Calculated properties

wurtzite CoO(0001) with 5.7 bridging OH per nm² (a model of cobalt's native oxide), MoO2Cl2 adsorbed on a full inhibitor layer of aniline (bound by aniline + OH* → C6H6N* + H2O; 3.6 per nm²), less one molecule per cell,, 1.40 nm² cell | optB88-vdW//r2SCAN+rVV10 (remark: not checked against measurements; includes a rearrangement of the surface; this method nearly closes the oxide's gap) | molecular adsorption energy, E(surface + molecule) − E(surface) − E(molecule) -2.19 eV
TiN(111) surface with a full O monolayer at bulk-continuation N sites, one in three O present as O-H, tetrakis(dimethylamido)hafnium adsorbed on a full inhibitor layer of 3-hexyne (bound by hexyne + H* → C6H11*; 3.1 per nm²), less one molecule per cell,, slab cell with a surface area of 1.62 nm² | optB88-vdW//r2SCAN+rVV10 (remark: not checked against measurements) | molecular adsorption energy, E(surface + molecule) − E(surface) − E(molecule) -0.83 eV
a-HfO₂ (F coverage: 6.7 nm⁻²), MoOCl4 adsorbed, slab cell with a surface area of 1.19 nm² | rev-vdW-DF2//r2SCAN+rVV10 (remark: not checked against measurements; one patch of a glass that a learned potential made; the slab has a lower form) | molecular adsorption energy, E(surface + molecule) − E(surface) − E(molecule) -1.29 eV
clean (111) facet of Cu, TiI4 adsorbed on a full inhibitor layer of aniline (bound by aniline → C6H6N* + ½ H2; 5.4 per nm²), less one molecule per cell,, slab cell with a surface area of 1.48 nm² | optB88-vdW//r2SCAN+rVV10 (remark: not checked against measurements) | molecular adsorption energy, E(surface + molecule) − E(surface) − E(molecule) -0.64 eV
Ru(0001) with O adatoms occupying 25% of the hcp hollow sites in a (2×2) array, MoCl5 adsorbed on a full inhibitor layer of aniline (bound by aniline → C6H6N* + ½ H2; 4.0 per nm²), less one molecule per cell,, slab cell with a surface area of 1.76 nm² | r2SCAN+rVV10 (remark: not checked against measurements) | molecular adsorption energy, E(surface + molecule) − E(surface) − E(molecule) -3.70 eV
silicon (100)-(2×1) surface in which every dimer carries one OH group and one hydrogen atom (OH always on the same side of the row), MoCl5 adsorbed, slab cell with a surface area of 1.18 nm² | HSE06-D3(BJ)//r2SCAN+rVV10 (remark: not checked against measurements; a lower, reacted state exists; includes a surface proton's move) | molecular adsorption energy, E(surface + molecule) − E(surface) − E(molecule) -1.80 eV
clean (111) facet of Rh, MoO2Cl2 adsorbed on a full inhibitor layer of (dimethylamino)trimethylsilane (bound by SiMe3(NMe2) → SiC5H14N* + ½ H2; 2.0 per nm²), slab cell with a surface area of 0.99 nm² | r2SCAN+rVV10 (remark: not checked against measurements; r2SCAN+rVV10's magnetism here may be an artefact) | molecular adsorption energy, E(surface + molecule) − E(surface) − E(molecule) -2.12 eV
α-cristobalite SiO₂(101) slab terminated with NH₂ at 4.9 groups/nm², Mo(CO)6 adsorbed, slab cell with a surface area of 1.63 nm² | ωB97M-V//r2SCAN+rVV10 (remark: not checked against measurements; the slab has a lower form; the surface is metastable, as it has a lower form) | molecular adsorption energy, E(surface + molecule) − E(surface) − E(molecule) -0.53 eV
hydroxylated monoclinic ZrO2(-111), with 4.5 bridging OH per nm², carrying the product of O-H* + Mo(NtBu)2(NMe2)2 → O-Mo(NtBu)2(NMe2)* + HNMe2, H2 adsorbed, slab cell with a surface area of 1.33 nm² | HSE06-D3(BJ)//r2SCAN+rVV10 (remark: not checked against measurements) | molecular adsorption energy, E(surface + molecule) − E(surface) − E(molecule) -0.12 eV
clean (110) facet of W, MoF6 adsorbed on a full inhibitor layer of (dimethylamino)trimethylsilane (bound by SiMe3(NMe2) → SiC5H14N* + ½ H2; 2.0 per nm²), slab cell with a surface area of 1.48 nm² | rev-vdW-DF2//r2SCAN+rVV10 (remark: not checked against measurements) | molecular adsorption energy, E(surface + molecule) − E(surface) − E(molecule) -1.82 eV
Si0.5Ge0.5(100), with OH on each dimer's Si and H on its Ge, on alternate sides of the row, MoOCl4 adsorbed, 1.22 nm² cell | HSE06-D3(BJ)//r2SCAN+rVV10 (remark: not checked against measurements; an electron probably moves on adsorption; one random arrangement of the alloy) | molecular adsorption energy, E(surface + molecule) − E(surface) − E(molecule) -1.96 eV
clean (110) surface of NiAl, bis(ethylcyclopentadienyl)ruthenium adsorbed, slab cell with a surface area of 0.92 nm² | rev-vdW-DF2//r2SCAN+rVV10 (remark: not checked against measurements; crowded by its periodic images) | molecular adsorption energy, E(surface + molecule) − E(surface) − E(molecule) -0.86 eV